{"compound": "rock-salt NaI(110) deposited on hexagonal CaP(101̄0)", "method": "r2SCAN+rVV10 with HSE06 band edges", "VBO (film relative to the substrate) [eV]": -3.25, "CBO (film relative to the substrate) [eV]": 0.194}
{"compound": "P42/mnm NiF2(100) on P42/mnm ZnF2(100)", "method": "r2SCAN+rVV10 with HSE06 band edges", "VBO (film relative to the substrate) [eV]": 1.28, "CBO (film relative to the substrate) [eV]": 1.11}